DFT-r2SCAN predicts that Sc2Y2GaAs5 [#166] has an E_f of -1.29 eV atom⁻¹.

DFT-HSE06 predicts that LiPtSn [#216] has an E_f of -0.61 eV atom⁻¹.